DFT results

crystal; symmetry; case; functional; remark; result
intermediate structure of parallel bilayer WSe₂ halfway between the AbA BcB and AbA CaC configurations; -; stacking order: bottom → top, anions: uppercase; rev-vdW-DF2 in Quantum ESPRESSO on VASP's geometries; "not checked against measurements; sensitive to the choice of valence shells"; total energy minus that of the AbA BcB stacking sequence 13.86 meV per unit cell
gaseous GaH(NH2)2; -; name: diamidohydridogallium; r2SCAN-D4//ωB97X-D3(BJ); this method's mean absolute error is over its lab check's limit; vertical ionisation energy (VIE) 8.63 eV
Cu(hfac)(cod) adsorbed on Cu(111); -; cod: 1,5-cyclooctadiene, hfac: hexafluoroacetylacetonate; r2SCAN+rVV10//rev-vdW-DF2; "the same calculation in rev-vdW-DF2 missed its lab check; some starts fell apart, so it may be short-lived"; "adsorption energy, with more negative values meaning stronger binding -1.44 eV; formation energy relative to Cu(s), CH₄(g), H₂O(g), HF(g) and H₂(g) 18.29 eV"
free-standing (01-11) film of 6 cation layers cut from hexagonal (P-3m1) La2O3; -; Miller indices referred to a 3.9 × 3.9 × 6.1 Å cell, clean surface; one-shot HSE06 on r2SCAN+rVV10 orbitals and geometries; "this method missed its lab check; the k-mesh can miss a band edge"; IP (bulk VBM, average of both sides) 5.97 eV
wurtzite aluminium nitride; P6₃mc; P_N, isotropic average, with 1e20 neutral defects per cm³; r2SCAN + T-matrix and Boltzmann transport; this method missed its lab check; "300 K lattice thermal conductivity with phonon MFPs boundary-limited to 20 nm 29.5 W/(m·K); 300 K lattice thermal conductivity with phonon MFPs boundary-limited to 100 nm 63.2 W/(m·K); 300 K lattice thermal conductivity with phonon MFPs boundary-limited to 1000 nm 113 W/(m·K)"
InSe (monolayer, free-standing), defect: V_Se; -; -; rev-vdW-DF2; such values missed their lab check; "charge-state transition level (2+/+) referenced to the VBM -0.40 eV; charge-state transition level (2+/+) under the CBM 1.86 eV; ε(+2/+1) − E_vac -6.56 eV; charge-state transition level (+/0) referenced to the VBM 0.01 eV; charge-state transition level (+/0) under the CBM 1.45 eV; ε(+1/0) − E_vac -6.15 eV"
a-GaZnO (Ga:Zn = 5:1); -; Zn atom (bonded to 5 O at 1.96 to 2.12 Å), quenched, defect-free, sample ID 1; LAK on r2SCAN geometries; "such values missed their lab check; a learned potential made the glass"; ⁶⁷Zn NMR quadrupolar coupling parameter C_Q 28.3 MHz
a-InGaZnO₄ (cooling rate 270 K/ps); -; "Zn atom (bonded to 4 O; 2.78 Å from the defect) at an O vacancy (charge +2; the missing O was bonded to 2 In and 1 Zn; nearest metals Zn at 2.0 Å, In at 2.5 Å, In at 2.6 Å, Zn at 2.8 Å and Zn at 3.0 Å)"; HSE06 on r2SCAN geometries; "such values missed their lab check; a learned potential made the glass; includes a lasting rearrangement of the glass"; ⁶⁷Zn NMR quadrupolar coupling parameter C_Q 26.3 MHz
gaseous CF3; -; name: trifluoromethyl radical; ωB97M-V without VV10//ωB97X-D3(BJ); -; magnitude of the dipole moment 0.27 D
the reaction Cu(hfac)* + H* → Cu* + Hhfac* on Al-terminated θ-CuAl2(001); -; Hhfac: hexafluoroacetylacetone (enol), hfac: hexafluoroacetylacetonate; r2SCAN+rVV10//rev-vdW-DF2; "this method puts whole depositions too far uphill; the surface itself rearranges"; reaction energy E_rxn, non-interacting separate adsorbates 0.27 eV
Cl in place of O in the a-HfO₂ stack between Ti₃AlC(001) electrodes; -; at interface 1, 1.9 Å away from the last atomic plane of the electrode, bonded to 1×Al and 2×Hf, 7.2×10¹³ cm⁻²; LAK; "one site in one model; includes a wider rearrangement of the stack; only its sign was checked against measurements"; shift in electron barrier height (positive if the EWF increases) -0.02 eV
TiI₄/(2×2)-O/Ir(111) with a quarter monolayer of fcc-site O; -; adsorbed without dissociation, 0.98/nm²; r2SCAN+rVV10; "at best metastable, as a reacted form is lower in r2SCAN+rVV10; a bond of the surface opens"; "adsorbate net charge from Bader analysis 0.97 e; change in surface work function due to the adsorbate -0.19 eV"
amorphous indium gallium zinc oxide with an atomic ratio of In:Ga:Zn = 10:1:1; -; "In atom (bonded to 5 O; to 6 O without the defect; 3.40 Å from the defect) at interstitial H (charge -1; as a hydroxyl; nearest metals In at 2.6 Å, In at 2.6 Å, In at 2.6 Å, In at 2.7 Å and In at 3.4 Å)"; LAK on r2SCAN geometries; "such values missed their lab check, which had only other elements; a learned potential made the glass; it may ionize in a larger cell; metals trap two of the electrons, and in HSE06 such forms are almost never as stable as charge +1"; ¹¹⁵In C_Q -140 MHz
inward hopping of O at the Pd (100) facet; -; 1.6 O atoms per nm², from the lowest-energy adsorption site to the lowest-energy subsurface site at depth ≤ 2.15 Å; r2SCAN+rVV10 + harmonic transition-state theory on rescaled rev-vdW-DF2 geometries and vibrations; -; "log₁₀(k/s⁻¹) at 200 °C -1.9; log₁₀(k/s⁻¹) at 300 °C 0.6; log₁₀(k/s⁻¹) at 400 °C 2.4"
single F-for-O substitution in an amorphous oxide with cation composition In:Ga:Zn = 2:2:1; -; -; DD-PBE0; "a learned potential made the glass; not checked against measurements; some sites trap no further electrons; some of its traps are shallow in r2SCAN, and may ionise in a larger cell"; standard deviation of the ε(+1/-1) transition level across defect sites 0.25 eV
bare W(100); -; one impact of a neutral 8 eV He atom, incident along the normal, on a line that passes 0.42 Å from W at the top and 1.76 Å from W 1.5 Å below the top, slab at 0 K, depths below the host's highest atom, negative above it; r2SCAN molecular dynamics; one trajectory, not a mean; "kinetic energy of the projectile at t = 20.2 fs 6.92 eV; kinetic energy of the projectile at t = 23.7 fs 7.25 eV; kinetic energy of the projectile at t = 27.1 fs 7.43 eV; kinetic energy of the projectile at t = 30.6 fs 7.49 eV; kinetic energy of the projectile at t = 34 fs 7.50 eV"
amorphous-phase In₂O₃; -; "O atom (bonded to 3 In; 3.39 Å from the defect) at interstitial H (charge -1; as a hydroxyl; nearest metals In at 2.2 Å, In at 2.4 Å, In at 2.5 Å, In at 3.0 Å and In at 3.4 Å)"; DFT (r2SCAN); "such values missed their lab check; a learned potential made the glass; it may ionize in a larger cell; metals trap two of the electrons, and in HSE06 such forms are almost never as stable as charge +1"; "C_Q (e²qQ/h) of ¹⁷O 3.94 MHz; asymmetry ηQ of the quadrupole coupling tensor 0.53"
amorphous indium gallium zinc oxide with an atomic ratio of In:Ga:Zn = 1:1:2; -; "O atom (neighbours Zn at 1.88 Å (which has 4 O), In at 2.18 Å (6 O), In at 2.18 Å (6 O), In at 2.27 Å (6 O); 2.42 Å from the defect) with the most spin in its sphere at interstitial H (charge 0; as H on metal; nearest metals Zn at 1.7 Å, In at 1.8 Å, Zn at 2.7 Å, Ga at 3.3 Å and In at 3.4 Å)"; DFT (r2SCAN); "a learned potential made the glass; the structure isn't a minimum in HSE06; this form is never the stable one in HSE06"; "isotropic ¹⁷O hyperfine constant a_iso -26.0 MHz; smallest-magnitude principal value of the ¹⁷O hyperfine tensor 9.0 MHz; principal ¹⁷O hyperfine coupling constant of intermediate magnitude 10.0 MHz; principal value of A(¹⁷O) with the largest magnitude -96.0 MHz"
MoOF₂⁺ + F + 2e⁻ channel in electron ionization of gaseous MoOF₃; -; -; CCSD(T)//ωB97X-D3(BJ); "not checked against measurements; some of this molecule's thresholds have a large triples correction"; thermochemical threshold at 0 K 14.15 eV
amorphous Ga-Zn oxide (Ga:Zn = 2:1); -; "Zn atom (neighbours O at 1.93, 1.97 and 1.99 Å; nearest metal Ga at 2.96 Å; 1.99 Å from the defect) at an O vacancy (charge +1; the missing O was bonded to 2 Ga and 1 Zn; nearest metals Ga at 1.9 Å, Zn at 2.0 Å, Ga at 2.2 Å, Ga at 3.2 Å and Ga at 3.5 Å)"; DFT (r2SCAN); "not checked against measurements; a learned potential made the glass; the isotropic part lacks core polarization; this form is never the stable one in HSE06"; "isotropic part of the ⁶⁷Zn hyperfine interaction 40.6 MHz; principal ⁶⁷Zn HFCC (smallest in magnitude) 35.1 MHz; principal ⁶⁷Zn HFCC (middle in magnitude) 37.0 MHz; ⁶⁷Zn hyperfine principal value (largest in magnitude) 49.9 MHz"
polar orthorhombic (Pca21) ZrO2 with Y on 6.25% of the cation sites and Ta on 6.25% of the cation sites; -; (001) film at +2% biaxial strain, one quasi-random Zr28Y2Ta2O64 cell; r2SCAN+rVV10; not checked against measurements; "lattice constant a 5.379 Å; unit-cell edge b 5.170 Å; unit-cell parameter c 5.034 Å"
atomic N/RuO₂(110), clean surface; -; adsorbate loading of 0.85 per nm²; r2SCAN+rVV10; "the slab's magnetism is unchecked; the slab's magnetism is probably much exaggerated; at best metastable, as a reacted form is lower in r2SCAN+rVV10"; closest bonding distance of adsorbate N to surface Ru 1.60 Å
hydroxyl-covered monoclinic ZrO₂(1̄11) with a bridging OH density of 4.5 × 10¹⁴ cm⁻²; -; "C atom (bonded to 3 H and Si; one of 3 alike) of intact adsorbed SiMe3Cl, coverage = 0.75/nm2"; HSE06 ΔSCF on r2SCAN+rVV10 geometries; "not checked against measurements; at best metastable, as a reacted form is lower"; C 1s binding energy shift relative to C bonded to 3 H and one Si in gas-phase SiMe3Cl -0.28 eV
amorphous SiO₂ surface with a coverage of 4.1 OH/nm²; -; "etch step (*O)Si(OH)3 + HF(g) → *OH + SiF(OH)3(g) (HF breaking the last Si-O back bond; once the site has reacted with 2 H2O), reaction site: Si, initial bonds to O: 1.61, 1.61, 1.63 and 1.65 Å, bond broken: 1.63 Å, cell area: 1.45 nm²"; transition-state theory on HSE06-D3(BJ)//r2SCAN+rVV10 with a ωB97M-V cluster correction; "r2SCAN+rVV10 missed its lab check on barriers; one patch of a glass that a learned potential made; one site of one small amorphous model; the surface is metastable, as it has a lower form"; "log₁₀ of the barrier-crossing rate (s⁻¹ per free site) from the gas phase at 250 °C and 1 Torr -6.9; log₁₀ of the barrier-crossing rate (s⁻¹ per free site) from the gas phase at 600 °C and 1 Torr -3.3; log10 of the elementary-step rate constant in s⁻¹ from the adsorbed state at T = 25 °C -13.6; log10 of the elementary-step rate constant in s⁻¹ from the adsorbed state at T = 250 °C -2.8; log10 of the elementary-step rate constant in s⁻¹ from the adsorbed state at T = 600 °C 3.0"